First-principles data

We ran AM05 on ZrRuSe (F-43m) and found that its cell volume per atom is 18.3 Å³ per atom.
We ran DFT (PBEsol) on LaGaAl (P-6m2) and found that its cell volume per atom is 23.8 Å³ per atom.
Measurements on Zr (P6/mmm) find a band gap of 0 eV (ω, a metal, no gap). When omega-Zr is calculated with r²SCAN+SOC, the calculated VBM–CBM gap is 0.00 eV.
When Rb2NaCaF6 (Fm-3m) (at a pressure of 6 GPa) is calculated with HSE12s, the lowest q = 0 optical phonon frequency ν_opt (minus sign if imaginary) is -52.81 cm-1.
In the lab, BiFeO3 (perovskite) shows a saturation moment per atom of 0.01 μB (in a saturating field, 5 K, weak ferromagnetism of canted antiferromagnet, epitaxial film, SQUID magnetometry). We ran HSE06 hybrid DFT on rhombohedral BiFeO3 (R3c) (+2% biaxial strain in the (10-10) plane, other dimensions held) and found that its magnetic moment per atom is 0.00 Bohr magnetons per atom.
We ran DFT (PBEsol) on ZnIn3AsTe4 (P1) (remark: doubtful) and found that its average electronic part of the relative permittivity is 11.74 and its orientationally averaged refractive index in the long-wavelength limit is 3.426.
When InGa5ScSb7 (R3m) is calculated with PET-MAD-S 1.6 (machine-learned potential), the cell volume per atom is 30.8 Å³ per atom.
When Ti3S3Se2Te (Cm) is calculated with TM, the density of electronic states g(E) within roughly 0.4 eV on either side of the Fermi level is 0.358 states/eV per atom.